DFT results

* Ba3Ag2 (space group I4/mmm, tetragonal): r²SCAN+rVV10 C_abs/V of a small sphere in water (400–700 nm) 27 μm²/μm³, C_abs/V of a small sphere in water (700–1350 nm) 12 μm²/μm³
* UNpCl6 (space group R-3, rhombohedral): r²SCAN+U volume 32 A^3/atom
* Y2PdZn4Ga3 (space group P-4m2): r2SCAN meta-GGA DOS(EF) 0.42 per eV per atom
* ErS2 (space group P21/c): r²SCAN shifted to the HSE06 gap (remark: 4f levels left out) computed absorption edge offset above Eg 1.62 eV, direct absorption onset at α = 10 μm⁻¹ 2.76 eV, direct absorption coefficient at 589 nm 0.022 per μm, ideal solar conversion efficiency of a 0.5 micron thick PV cell without phonon-assisted absorption 3.6 %
* TaNiRuPd (space group Pmmm, orthorhombic): r2SCAN meta-GGA elastic modulus c44 164 GPa, elastic modulus c55 149 GPa, elastic modulus c66 169 GPa
* Ni3Cu (space group P-6m2, hexagonal): r²SCAN with spin–orbit coupling μ_orb of Cu (spins ∥ c) 0.002 μB, Cu orbital moment for magnetization along the a axis 0.001 μB
* CaCuTi(PO4)3 (space group R3c): r²SCAN shifted to the HSE06 gap computed absorption edge offset above Eg 0.15 eV, direct absorption onset at α = 10 μm⁻¹ 2.46 eV, direct absorption coefficient at 589 nm 0.00 per μm, ideal solar conversion efficiency of a 0.5 micron thick PV cell without phonon-assisted absorption 14.3 %
* Tl2Cu(SeO4)2·6H2O (space group P21/c, monoclinic): r²SCAN+U mean atoms-in-molecules (AIM) charge on Tl 0.85 e, mean atoms-in-molecules (AIM) charge on Cu 1.35 e, mean atoms-in-molecules (AIM) charge on H 0.64 e, mean atoms-in-molecules (AIM) charge on Se 2.94 e, mean atoms-in-molecules (AIM) charge on O -1.19 e
* HfTi2Pd4Sb4 (space group I-42m, tetragonal): r2SCAN meta-GGA number of electrons in occupied 5d states per Hf atom 2.9, VBM-referenced center of mass of the occupied Hf 5d partial DOS -2.55 eV, number of electrons in occupied 3d states per Ti atom 2.8, VBM-referenced center of mass of the occupied Ti 3d partial DOS -1.78 eV, number of electrons in occupied 4d states per Pd atom 9.2, VBM-referenced center of mass of the occupied Pd 4d partial DOS -3.90 eV
* RbKThCl6 (space group P-31c, trigonal): r²SCAN+rVV10 hole effective mass in the ab plane 16 m₀, hole effective mass along c 4.3 m₀
* Er2FeSi2 (space group C2/m): r2SCAN meta-GGA modulus of elasticity in shear 72.5 GPa, Young's modulus of elasticity 175 GPa, Poisson's ratio 0.21, volumetric mass density 7.93 g/cc, B 99.3 GPa, universal anisotropy index A^U 0.12
* Sr5Ca3Mn4Fe4O24 (space group Cm, monoclinic): r²SCAN+U computed band-gap energy 0.0 eV
* BaCrF5 (space group P212121, orthorhombic): r²SCAN+U effective mass of electrons along the crystallographic a axis 20 m₀, effective electron mass in the c direction 33 m₀
* V2Cr6Mn (space group C2/m, monoclinic): r2SCAN meta-GGA maximum spin moment within an atomic sphere 2.81 μB
* LaPtAuGa2 (space group P4/nmm, tetragonal): r2SCAN meta-GGA formation energy from the elements -0.9 eV atom⁻¹
* Ba2WF8 (space group C2/m): r²SCAN+U me* 27.00 m₀
* C22H36N4O8 (space group P-1, triclinic): r²SCAN+rVV10 me* (18° from [01−1]) 2.7 m₀, effective electron mass along a direction 18° from [010] 7.0 m₀
* Sr2Cu(OH)6 (space group P21/c): r²SCAN shifted to the HSE06 gap index of refraction at 19° to the a-axis for a wavelength of 589 nm 1.67, refractive index along the b axis at 589 nm 1.68, refractive index n for 589 nm light polarised at 15° to the c axis 1.70
* Fr2Al2As2O7 (space group Imm2, orthorhombic): r²SCAN shifted to the HSE06 gap direct absorption onset at α = 1 μm⁻¹ 5.02 eV, computed absorption edge offset above Eg 0.26 eV, direct absorption onset at α = 10 μm⁻¹ 5.51 eV, direct absorption coefficient at 589 nm 0.00 per μm, ideal solar conversion efficiency of a 0.5 micron thick PV cell without phonon-assisted absorption 0.0 %
* ScGa(BO3)2 (space group R-3, rhombohedral): r2SCAN meta-GGA effective mass of conduction electrons within the a–b plane 3.1 m₀, effective electron mass in the c direction 7.7 m₀
* BaYSe2 (space group R-3m, rhombohedral): r²SCAN+rVV10 zz component of the Ba electric-field-gradient tensor in its principal axis system -6.15 ×10²¹ V/m², quadrupole asymmetry parameter for barium 0.00, absolute value of eQV_zz/h at the barium nucleus 35.1 MHz, highest ν_NQR(Ba) 17.5 MHz, zz component of the Y electric-field-gradient tensor in its principal axis system 0.80 ×10²¹ V/m², quadrupole asymmetry parameter for yttrium 0.00
* YICl2 (space group C2/m, monoclinic): r²SCAN+rVV10 volume 34 A^3/atom
* C12H12N4O2S (space group P-1, triclinic): r²SCAN+rVV10 dNN(H–N) 1.01 Å, dNN(C–H) 1.08 Å, dNN(O–N) 1.24 Å, dNN(C–N) 1.33 Å, smallest carbon–carbon separation d_min 1.39 Å, dNN(C–S) 1.74 Å
* Zr2PS2 (space group R-3m, rhombohedral): r²SCAN+rVV10 wavelength of the dip in R(λ) 560 nm, reflectance R(λ_dip) 22 %